Calculated properties

We ran DD-PBE0 on HSE06 geometries on the Bi(Zn) defect in ZnO (charge +2, spin 1/2, about C3v symmetry, nucleus: Zn with 4 O at 1.92 to 2.05 Å, 2.05 Å from the atom with the most spin, mean of 6 alike) and found that its C_Q(⁶⁷Zn) is 20.0 MHz and its atomic spin population (Voronoi partitioning) is 0.002 electrons.